## Pd2Pt3Fe5 (P4/mmm, no. 123), (110) surface plane, 7.6 Å slab
PBEsol results
average nearest-neighbor distance ⟨dNN⟩: 2.586 Å
slab thickness between the outermost nuclei: 5.730 Å
shortest interatomic distance: 2.554 Å

## AlCoMo3Nb3 (R3, no. 146), Pd substituting for Co, 1 out of 4
r2SCAN results
lattice parameter a: 7.118 Å
unit cell dimension c: 8.712 Å
average of the 12 shortest interatomic distances from the doping site: 2.854 Å
relative variation of the volume per atom: 0.815 %

## ZnNiPtHf (F-43m, no. 216)
r2SCAN results
DOS near EF (about ±0.4 eV): 0.556 states/eV per atom

## Pd4ScBa2Sb3 (P-4m2, no. 115)
r²SCAN+SOC results
remark: doubtful: it includes the strain energy of another functional's geometry
E_form: -0.91 eV atom⁻¹

## Hg2CdSe2Te (Cmc21, no. 36)
Stillinger-Weber (force field) results
GH: 19.77 GPa
polycrystalline Young's modulus (Hill): 52.23 GPa
Poisson's ratio (Voigt–Reuss–Hill average): 0.321
speed of sound (longitudinal, polycrystalline): 3.181 km s⁻¹
transverse sound velocity vt of the polycrystalline aggregate: 1.634 km s⁻¹
elastic-constant Debye temperature TD: 175.6 K

## NpI3 (P63/m), (0001) surface, 6.8 Å film
r2SCAN results
remark: not the ground state
magnetization M: 1.00 μB per atom

## Ni4Co3Fe2 (C2/m, no. 12)
TM results
magnetization M: 1.46 μB per atom

## YLa4Se5 (I4/m, no. 87), (001) surface plane, 9.0 Å slab
PBEsol results
E_vac − EF: 2.39 eV